Computed values

Compound & Case & Theory & Re–F distance (bond broken in the reaction) [angstrom] & Mayer bond order of the reaction's scissile Re–F bond & Al–H distance (bond broken in the reaction) [angstrom] & Mayer bond order of the reaction's scissile Al–H bond & d(Re–H) for the bond formed by the reaction [angstrom] & Bond order (Mayer) of the Re–H bond formed on going from reactants to products \\
\hline
reactant complex (RC) for the ligand-exchange reaction ReF$_{6}$ + AlH$_{3}$ → ReHF$_{5}$ + AlH$_{2}$F in the gas phase & doublet & ωB97X-D3(BJ) & 1.90 & 0.77 & 1.59 & 0.94 & 3.64 & 0.00 \\